CuAgSO4 (I-4) / PBEsol+U+D3 / electron effective mass: 0.51 m_e